Computed values

At the ensemble Monte Carlo (on r²SCAN's valleys corrected by HSE06) level, tetragonal LiZnGaN2 (P-4m2) shows a mean velocity of electrons over their first 50 nm at 300 kV/cm of 3.91 10⁷ cm/s and a drift velocity of electrons at 300 kV/cm of 2.16 10⁷ cm/s.